DFT results

phenakite-type Be2GeO4 by HSE06 → net magnetic moment μ 0.00 μB per atom
LaAc3Al4O12 (P4/mmm) by HSE06 → net magnetic moment μ 0.00 μB per atom
InV3O8 (P1, triclinic) by r²SCAN+U → net magnetic moment μ 0.17 μB per atom
BeB2S4 (I-4, tetragonal) by HSEsol → net magnetic moment μ 0.00 μB per atom
Ag2CdTiS4 (Pmn21, orthorhombic) by r²SCAN+rVV10 → net magnetic moment μ 0.00 μB per atom
NbNF2 (I4cm, tetragonal) by r²SCAN → net magnetic moment μ 0.00 μB per atom
K2U3O9 (P-3m1, trigonal) by r²SCAN (remark: the magnetic order is undecided) → net magnetic moment μ 0.00 μB per atom
rutile HfO2 (P42/mnm) by r²SCAN0 → net magnetic moment μ 0.00 μB per atom
AuSbTe (P213) by r²SCAN+rVV10 → net magnetic moment μ 0.00 μB per atom
Be3TiO5 (P21, monoclinic) by r²SCAN → net magnetic moment μ 0.00 μB per atom
BaSnS (P4/nmm) by r²SCAN+rVV10 → net magnetic moment μ 0.00 μB per atom
Ca2AlVO6 (P21/c) by r²SCAN+U → net magnetic moment μ 0.00 μB per atom
ScSiTe (P-3m1, trigonal) by r²SCAN+D4 → net magnetic moment μ 0.00 μB per atom
Li2PbMg3O6 (C2/m, monoclinic) by r²SCAN → net magnetic moment μ 0.00 μB per atom
VNiPt2 (Pmmn) by r²SCAN → net magnetic moment μ 0.00 μB per atom
Cu15In4CrS20 (I-4) by r²SCAN+rVV10 → net magnetic moment μ 0.00 μB per atom
TiTaSbO6 (C2, monoclinic) by r²SCAN → net magnetic moment μ 0.00 μB per atom
MoNOF7 (P-1, triclinic) by r²SCAN+rVV10 → net magnetic moment μ 0.00 μB per atom
GeIr2S3 (P21) by r²SCAN+rVV10 → net magnetic moment μ 0.00 μB per atom
Bi2O3 (Cmc21) by HSE06 → net magnetic moment μ 0.00 μB per atom
ordered MgSe0.5S0.5 (R-3m, rhombohedral) by r²SCAN+rVV10 → net magnetic moment μ 0.00 μB per atom
B3ON2F (P21, monoclinic) by r²SCAN+rVV10 → net magnetic moment μ 0.00 μB per atom
BaCd2Zn2Se5 (P-4m2) by r²SCAN+rVV10 → net magnetic moment μ 0.00 μB per atom
Tl2CdTaS2 (R3m, rhombohedral) by r²SCAN+rVV10 → net magnetic moment μ 0.00 μB per atom